Simulation summary

LuAuGe [No. 186]; DFT-r2SCAN; formation energy -0.8 eV per atom
NiI [No. 225]; DFT-PBE; formation energy 0.2 eV per atom
NbCuRhAl [No. 99]; r2SCAN+SOC (remark: doubtful: it includes the strain energy of another functional's geometry); formation energy -0.5 eV per atom
HfNbC2 [No. 123]; DFT-r2SCAN; formation energy -0.9 eV per atom